We ran DFT (PBEsol) on Mn on the Co site (Mn_Co) in tetragonal strontium vanadium cobalt phosphide (SrVCoP₂) [No. 119] (on 1 of 5 sublattice sites) and found that its substitution energy is 0.23 eV.
When Li on the Ni site (Li_Ni) in trigonal Ni-In compound Ni₂In₃ [No. 164] (on 1 of 12 sublattice sites) is calculated with AM05 (remark: doubtful: it includes the strain energy of another functional's geometry), the substitution energy is 0.12 eV.
When Se on the S site (Se_S) in γ-CaO₄S [No. 181] (on 1 of 6 sublattice sites) is calculated with vdW-DF3-opt2 (remark: doubtful: it includes the strain energy of another functional's geometry), the substitution energy is 3.60 eV.
We ran GAM on I on the Se site (I_Se) (site 1 of 3) in monoclinic ordered GeS₀.₂₅Se₀.₇₅ [No. 4] (on 1 of 12 sublattice sites) (remark: doubtful: it includes the strain energy of another functional's geometry) and found that its substitution energy is 1.19 eV.
We ran DFT (r2SCAN) on Sb substituting for S (site 3 of 4) in Zn8S4Se3Te [P3m1] (1 in 12) and found that its substitution energy is 3.06 eV.
We ran MACE-MPA-0 (machine-learned potential) on Ag substituting for Zn in Zn3Ga5 [R-3m] (1 in 12) and found that its substitution energy is -0.06 eV.
We ran r²SCAN+rVV10 on As substituting for Te (site 4 of 4) in Pb4SnSTe4 [Cm] (1 in 12) and found that its substitution energy is 0.97 eV.
We ran rVV10 on I substituting for Se (site 2 of 4) in In5Ga3Te4Se4 [P3m1] (1 in 12) and found that its substitution energy is 0.28 eV.
We ran DFT (r2SCAN) on Mn substituting for Zr in β-ZrSi [Cmcm] (1 in 12) and found that its substitution energy is 2.33 eV.
We ran r²SCAN+rVV10+SOC on Zr on the Ti site (Zr_Ti) in tetragonal Ti-Nb-Co-Al compound TiNbCo₄Al₂ [No. 115] (on 1 of 4 sublattice sites) and found that its substitution energy is 0.52 eV.
When F on the O site (F_O) (4-fold site) in orthorhombic hafnium oxide (HfO₂) [No. 29] (on 1 of 16 sublattice sites) is calculated with hybrid DFT (HSE06) (remark: doubtful: it includes the strain energy of another functional's geometry), the substitution energy is 2.72 eV.
We ran DFT (r2SCAN) on Co on the W site (Co_W) in monoclinic strontium tungsten oxide (SrWO₄) [No. 15] (on 1 of 4 sublattice sites) and found that its substitution energy is 8.95 eV.
We ran r²SCAN+D3(BJ) on N on the Se site (N_Se) (site 2 of 4) in monoclinic BiSb₃Se₄Te₂ [No. 8] (on 1 of 12 sublattice sites) and found that its substitution energy is 2.63 eV.
When In substituting for Al (site 1 of 6) in Al2AsSb [Pm] (1 in 12) is calculated with DFT (r2SCAN), the substitution energy is 0.41 eV.
We ran DFT (PBEsol) on Ag on the Pt site (Ag_Pt) in cubic La-Pt-Zn compound LaPt₄Zn [No. 216] (on 1 of 16 sublattice sites) and found that its substitution energy is 0.86 eV.
We ran MACE-MPA-0+D3(BJ) (machine-learned potential) on P on the S site (P_S) (site 2 of 3) in monoclinic S₃Se₂TeZn₆ [No. 8] (on 1 of 9 sublattice sites) and found that its substitution energy is 1.50 eV.
When Al substituting for Co in Co2FeSi [Fm-3m] (1 in 16) is calculated with OFR2 (remark: doubtful: it includes the strain energy of another functional's geometry), the substitution energy is 1.49 eV.
We ran DFT (r2SCAN) on Fe on the Si site (Fe_Si) in tetragonal hafnium nickel silicide (HfNi₂Si₂) [No. 139] (on 1 of 10 sublattice sites) and found that its substitution energy is 2.46 eV.
We ran vdW-DF on Ag on the Zn site (Ag_Zn) in tetragonal La-Zn-Ga compound La₃Zn₂Ga [No. 123] (on 1 of 8 sublattice sites) (remark: doubtful: it includes the strain energy of another functional's geometry) and found that its substitution energy is 0.16 eV.
We ran PET-MAD-S 1.6 (machine-learned potential) on La on the Y site (La_Y) (next to 3 P and 3 Te) in rhombohedral P₃SeTe₄Y₈ [No. 166] (on 1 of 16 sublattice sites) and found that its substitution energy is -0.10 eV.
When Ge substituting for Ga (10-fold site) in Sc3Cu2Ga3 [Cmcm] (1 in 18) is calculated with DFT (PBEsol), the substitution energy is -0.41 eV.
We ran hybrid DFT (HSE06) on Se on the Sb site (Se_Sb) (next to 4 In) in rhombohedral AlAs₃In₄Sb₂ [No. 160] (on 1 of 8 sublattice sites) and found that its substitution energy is -0.33 eV.
We ran r²SCAN+D3(BJ) on S substituting for I (next to 1 Li and 2 Sc) in LiScI4 [C2/m] (1 in 24) and found that its substitution energy is 1.34 eV.
We ran DFT (PBEsol) on Zn on the In site (Zn_In) in rhombohedral potassium indium bismuth bromide (K₂InBiBr₆) [No. 146] (on 1 of 4 sublattice sites) (remark: doubtful) and found that its substitution energy is 0.92 eV.
We ran SevenNet-0 (machine-learned potential) on I on the S site (I_S) (site 4 of 4) in 6R-S₂Ta [No. 160] (on 1 of 16 sublattice sites) (remark: doubtful: it includes the strain energy of another functional's geometry) and found that its substitution energy is 0.58 eV.
When As on the Te site (As_Te) (site 5 of 5) in monoclinic Bi₂SSb₂Te₅ [No. 8] (on 1 of 15 sublattice sites) is calculated with HSE06+D3(BJ) (remark: doubtful: it includes the strain energy of another functional's geometry), the substitution energy is 0.83 eV.
We ran DFT (r2SCAN) on Ni on the Fe site (Ni_Fe) (site 3 of 5) in tetragonal iron aluminum silicide (Fe₁₄AlSi) [No. 123] (on 1 of 28 sublattice sites) and found that its substitution energy is 0.18 eV.
When Ba on the K site (Ba_K) in monoclinic BrF₂KPb [No. 15] (on 1 of 6 sublattice sites) is calculated with hybrid DFT (HSE06), the substitution energy is -0.27 eV.
When Sn on the Nb site (Sn_Nb) (site 2 of 2) in hexagonal tantalum niobium vanadium nitride (Ta₂Nb₃VN₆) [No. 187] (on 1 of 12 sublattice sites) is calculated with hybrid DFT (HSE06), the substitution energy is 6.19 eV.
When W substituting for Nb (site 3 of 3) in 4H-NbSe2 [P-6m2] (1 in 12) is calculated with optPBE-vdW, the substitution energy is 1.11 eV.
When Hf substituting for Al in WAlO4 [C2/m] (1 in 6) is calculated with hybrid DFT (HSE06) (remark: doubtful: it includes the strain energy of another functional's geometry), the substitution energy is 0.28 eV.
We ran optB88-vdW on Ta on the Sn site (Ta_Sn) (site 2 of 2) in rhombohedral tin sulfide (SnS₂) [No. 166] (on 1 of 12 sublattice sites) (remark: doubtful: it includes the strain energy of another functional's geometry) and found that its substitution energy is -1.91 eV.